According to GGA-PBEsol, the barium lead tin oxide BaPbSn2O6 in Amm2, No. 38 (-0.5% (001) biaxial strain) has a longest O bond length in the first coordination shell of 2.078 Å and a strain perpendicular to the (001) plane of 0.351 %.
At the GGA-PBE level, InAlN2 in Pmc21 (+2.4% biaxial strain in the (001) plane) shows a longest Al bond length in the first coordination shell of 1.981 Å and a strain perpendicular to the (001) plane of -1.421 %.
At the PBE+D3(BJ) level, SbNbTe4 in P-6m2 (+1.2% uniaxial strain along [1-100]) shows a lattice constant a of 3.704 Å, a lattice constant c of 14.12 Å, a density of 7.244 g cm⁻³, a mean nearest-neighbour (NN) spacing of 2.907 Å, a minimum first-shell coordination distance d_min of Nb of 2.796 Å and a longest Nb bond length in the first coordination shell of 2.807 Å.
At the PBE+D3(BJ) level, AlB5N3P3 in Cm (-0.8% biaxial strain in the (001) plane) shows a CBM effective mass of 0.50 m0.